We ran GGA-PBE on tantalum disilicide (I4/mmm, no. 139) and found that its magnetization M is 0.00 μB per atom.
When chalcopyrite-type LiPN₂ is calculated with r2SCAN+rVV10, the magnetization M is 0.00 μB per atom.
We ran r2SCAN+rVV10 on K₄HfTe₃Br₂ (Cmcm, no. 63) and found that its magnetization M is 0.00 μB per atom.
We ran r²SCAN on Li₃SnSb₃Te₇ (R3, no. 146) and found that its magnetization M is 0.00 μB per atom.
We ran optB86b-vdW on Be(NH₂)₂ (I4̄2d, no. 122) and found that its magnetization M is 0.00 μB per atom.
We ran r2SCAN+rVV10 on BaCuSF (P4/nmm) and found that its magnetization M is 0.00 μB per atom.
When Cs2S2 (P63/mmc) is calculated with r2SCAN+rVV10, the magnetization M is 0.00 μB per atom.
When FePdP₆ (C2/m, no. 12) is calculated with r²SCAN, the magnetization M is 0.00 μB per atom.
We ran r²SCAN on ScAlBr₆ (C2, no. 5) and found that its magnetization M is 0.00 μB per atom.
We ran r2SCAN+rVV10 on rhenium ditelluride (P2₁/c, no. 14) and found that its magnetization M is 0.00 μB per atom.
We ran r²SCAN on MgPdIn (F4̄3m, no. 216) and found that its magnetization M is 0.00 μB per atom.
When lead orthovanadate (R3̄m, no. 166) is calculated with r²SCAN, the magnetization M is 0.00 μB per atom.
We ran vdW-DF3-opt2 on ordered BiCd₀.₅Zn₀.₅O₃ (R3, no. 146) and found that its magnetization M is 0.00 μB per atom.
We ran r²SCAN on Zr₆RuBi₂ (P6̄2m, no. 189) and found that its magnetization M is 0.00 μB per atom.
We ran r²SCAN on LaRhH₃ (P2₁/m, no. 11) and found that its magnetization M is 0.00 μB per atom.
When ThBeSi (I4₁md, no. 109) is calculated with r2SCAN+rVV10, the magnetization M is 0.00 μB per atom.
When BeB₂O₄ (R3̄, no. 148) is calculated with r²SCAN, the magnetization M is 0.00 μB per atom.
We ran GGA-PBEsol on Na₂Hg₃PbBi₄ (P4/mmm, no. 123) and found that its magnetization M is 0.00 μB per atom.
When LaPtC (P4/mmm, no. 123) is calculated with r²SCAN, the magnetization M is 0.00 μB per atom.
We ran r²SCAN on Ta₇Ga (Im3̄m, no. 229) and found that its magnetization M is 0.00 μB per atom.
We ran r²SCAN on Sc2SnP (R-3m) and found that its magnetization M is 0.00 μB per atom.
We ran GGA-PBEsol on PdPb₂ (Fm3̄m, no. 225) and found that its magnetization M is 0.00 μB per atom.
When SrAuSn3 (P4/nmm) is calculated with GGA-PBEsol, the magnetization M is 0.00 μB per atom.
When LaCu₃SbS₂ (Ama2, no. 40) is calculated with r²SCAN, the magnetization M is 0.00 μB per atom.
We ran GGA-PBE on BaLaIn2 (Pmmn) and found that its magnetization M is 0.00 μB per atom.
When perovskite neodymium manganite is calculated with r²SCAN (remark: 4f moments left out), the magnetization M is 0.80 μB per atom.
When Mg₄AuHg (Pmc2₁, no. 26) is calculated with r²SCAN, the magnetization M is 0.00 μB per atom.
When Na₅HfNb₃O₁₂ (P3, no. 143) is calculated with r²SCAN, the magnetization M is 0.00 μB per atom.
When silver iodide (P3̄m1, no. 164) is calculated with r2SCAN+D4, the magnetization M is 0.00 μB per atom.
When CsBS2 (R-3c) is calculated with r²SCAN, the magnetization M is 0.00 μB per atom.
When barium hydride (Pnma, no. 62) is calculated with r2SCAN+rVV10, the magnetization M is 0.00 μB per atom.
We ran r2SCAN+rVV10 on silver selenide (P2₁/c, no. 14) and found that its magnetization M is 0.00 μB per atom.